[r2SCAN meta-GGA] 4H-SiC in P63mc, Be on Si's site next to interstitial F, 4H polytype, charge 0, Cs symmetry, atom: the defect's F, with 1 C and 1 Be as neighbours: ωE (stiffest axis, all other atoms clamped) = 644 cm^-1, middle principal Einstein frequency of the atom with the rest of the lattice held fixed = 378 cm^-1, single-atom vibrational frequency in the softest direction with all other atoms frozen = 191 cm^-1